Simulation summary

Crystal & System & Method & Remark & E$_{slab}$+ads − E$_{slab}$ − E$_{ads}$,free [eV] \\
\hline
dried amorphous SiO$_2$ with strained, exposed Si sites, 1.4 free OH/nm² and adsorbed CO$_2$ & coverage 0.69 per nm², intact & ωB97M-V//r2SCAN+rVV10 & the same calculation in r2SCAN+rVV10 missed its lab check; one small patch, and a learned potential made the glass; the surface is metastable, as it has a lower form; at best metastable, as a reacted form is lower in r2SCAN+rVV10 & -0.38 \\
adsorption structure of WCl$_5$ on bare, non-hydroxylated α-Al$_2$O$_3$(0001) & coverage 0.73 per nm², intact & RPBE-D3//r2SCAN+rVV10 & not checked against measurements; at best metastable, as a reacted form is lower in r2SCAN+rVV10; a bond of the surface opens & -3.07 \\
HfCp2Me2 adsorbed on bare W(110) & coverage 0.88 per nm², intact & rev-vdW-DF2 & the same calculation in r2SCAN+rVV10 missed its lab check; partly dissociated, with a bond stretched by over 18%; at best metastable, as a reacted form is lower in r2SCAN+rVV10 & -2.49 \\
SiH$_3$(NiPr$_2$) on fluorinated monoclinic HfO$_2$(001) with F_br at 7.6 nm⁻² & coverage 0.95 per nm², intact & r2SCAN+rVV10 & not checked against measurements; one of several forms of this termination; the surface is metastable, as it has a lower form & -0.98 \\